Simulation summary

With PBEsol, we obtain for boundary diffusion of Ta in hcp Ru along the (11-22)[1-100] symmetric tilt boundary (remark: the same calculation in r2SCAN missed its lab check) a migration barrier of the pair of substitutional Ta and a vacancy on Ru sites (along [1-100]) of 2.24 eV and a migration barrier of the pair of substitutional Ta and a vacancy on Ru sites (along [11-2-3]) of 1.64 eV.
Calculations on a loss peak (mostly the O-H stretch of OH bonded to two Al; the higher in wavenumber of 2 such) in the infrared difference spectrum (after less before, reacting groups only, field normal to the surface, 20 cm-1 line width) of the step O-H* + Ru(EtCp)2 → O-Ru(EtCp)* + EtCpH on hydroxyl-covered (0001) face of alpha-Al2O3 with 15.3 bridged OH groups/nm² (1.4 nm² supercell) with r2SCAN+rVV10 (remark: such values missed their lab check in r2SCAN+rVV10; the product may have lower forms) yield a harmonic wavenumber of 3865 cm-1.